First-principles data

| Formula | Space group | System | Theory | Result |
|---|---|---|---|---|
| La3Co2Ga3(010) | No. 12 | 4.4 Å thin film | r2SCAN | average distance from each atom to its closest neighbor 2.393 Å; geometric slab thickness excluding atomic radii 3.269 Å; minimum interatomic distance 2.189 Å |
| InGeBr3 | R-3 | (10-10) surface, 8.4 Å film | PBEsol | average distance from each atom to its closest neighbor 2.679 Å; geometric slab thickness excluding atomic radii 7.895 Å; minimum interatomic distance 2.445 Å |
| Cu2In2Sb(100) | No. 12 | 12.8 Å thin film | PBEsol | average distance from each atom to its closest neighbor 2.626 Å; geometric slab thickness excluding atomic radii 11.38 Å; minimum interatomic distance 2.361 Å |
| SrGaAlSe4(100) | No. 125 | 11.5 Å thin film | HSE06 | average distance from each atom to its closest neighbor 2.518 Å; geometric slab thickness excluding atomic radii 10.49 Å; minimum interatomic distance 2.385 Å |
| Ag2In2Sn(101) | No. 127 | 6.1 Å thin film | r2SCAN | average distance from each atom to its closest neighbor 2.795 Å; geometric slab thickness excluding atomic radii 4.457 Å; minimum interatomic distance 2.751 Å |
| GdPtSi | I41md | (110) surface, 4.3 Å film | PBEsol | average distance from each atom to its closest neighbor 2.493 Å; geometric slab thickness excluding atomic radii 4.015 Å; minimum interatomic distance 2.309 Å |
| HfPt2Au | P4/mmm | (110) surface, 7.3 Å film | r2SCAN | average distance from each atom to its closest neighbor 2.757 Å; geometric slab thickness excluding atomic radii 5.239 Å; minimum interatomic distance 2.729 Å |
| Mg3Y3Rh2Zn(10-10) | No. 189 | 12.8 Å thin film | r2SCAN | average distance from each atom to its closest neighbor 2.757 Å; geometric slab thickness excluding atomic radii 11.62 Å; minimum interatomic distance 2.636 Å |
| In3Ga2As4Sb(11-20) | No. 160 | 6.4 Å thin film | r2SCAN | average distance from each atom to its closest neighbor 2.543 Å; geometric slab thickness excluding atomic radii 5.297 Å; minimum interatomic distance 2.418 Å |
| Cd4ZnS4Se | Imm2 | (100) surface, 8.1 Å film | HSE06 | average distance from each atom to its closest neighbor 2.450 Å; geometric slab thickness excluding atomic radii 6.931 Å; minimum interatomic distance 2.306 Å |
| zircon gadolinium vanadate(100) | - | 7.2 Å thin film | PBEsol | average distance from each atom to its closest neighbor 1.796 Å; geometric slab thickness excluding atomic radii 6.105 Å; minimum interatomic distance 1.657 Å |
| PtVMoSe6 | Cm | sheet, 2 layers | r2SCAN+rVV10 | average distance from each atom to its closest neighbor 2.481 Å; geometric thickness (center to center of the outermost atoms) 9.385 Å; mean layer spacing 5.832 Å |
| SrCa5Se6(010) | No. 12 | 6.3 Å thin film | HSE06 | average distance from each atom to its closest neighbor 2.941 Å; geometric slab thickness excluding atomic radii 4.342 Å; minimum interatomic distance 2.887 Å |
| Sc2SbSe(001) | No. 59 | 6.9 Å thin film | r2SCAN | average distance from each atom to its closest neighbor 2.779 Å; geometric slab thickness excluding atomic radii 5.854 Å; minimum interatomic distance 2.747 Å |
| Sc6O5(010) | No. 12 | 14.1 Å thin film | r2SCAN | average distance from each atom to its closest neighbor 2.179 Å; geometric slab thickness excluding atomic radii 12.81 Å; minimum interatomic distance 2.067 Å |
| TaPd2Cu(110) | No. 123 | 8.0 Å thin film | r2SCAN | average distance from each atom to its closest neighbor 2.630 Å; geometric slab thickness excluding atomic radii 6.060 Å; minimum interatomic distance 2.582 Å |
| Mg3Pd4Al2(10-10) | No. 164 | 11.3 Å thin film | r2SCAN | average distance from each atom to its closest neighbor 2.588 Å; geometric slab thickness excluding atomic radii 10.24 Å; minimum interatomic distance 2.451 Å |
| PdNi5(11-20) | No. 187 | 6.3 Å thin film | r2SCAN | average distance from each atom to its closest neighbor 2.396 Å; geometric slab thickness excluding atomic radii 5.635 Å; minimum interatomic distance 2.333 Å |
| scotlandite (lead(II) sulfite) | - | (010) facet, 5.3 Å thin film | r2SCAN | average distance from each atom to its closest neighbor 1.695 Å; geometric slab thickness excluding atomic radii 4.761 Å; minimum interatomic distance 1.478 Å |
| ZnAlPS | - | (11-20) slab, around 13 Å in thickness, indices relative to the ordered structure's axes, outermost P exchanged for Sb | PBEsol | average distance from each atom to its closest neighbor 2.315 Å; geometric thickness (center to center of the outermost atoms) 12.85 Å; nearest-neighbour distance from a substitution site to the rest of the slab 2.535 Å |
| Ag3Al(001) | No. 15 | 4.7 Å thin film | r2SCAN | average distance from each atom to its closest neighbor 2.817 Å; geometric slab thickness excluding atomic radii 2.585 Å; minimum interatomic distance 2.811 Å |
| TaNb8 | - | (100) slab, ~10 Å thick, outermost Nb replaced by Hf | PBEsol | average distance from each atom to its closest neighbor 2.823 Å; geometric thickness (center to center of the outermost atoms) 8.250 Å; nearest-neighbour distance from a substitution site to the rest of the slab 2.843 Å |
| HfZr3Au2(110) | No. 99 | 6.9 Å thin film | r2SCAN | average distance from each atom to its closest neighbor 2.863 Å; geometric slab thickness excluding atomic radii 4.776 Å; minimum interatomic distance 2.746 Å |
| Zr4CSb2As | - | (11-20) slab, ~7 Å thick, outermost Sb replaced by Sn | PBEsol | average distance from each atom to its closest neighbor 2.509 Å; geometric thickness (center to center of the outermost atoms) 6.378 Å; nearest-neighbour distance from a substitution site to the rest of the slab 2.880 Å |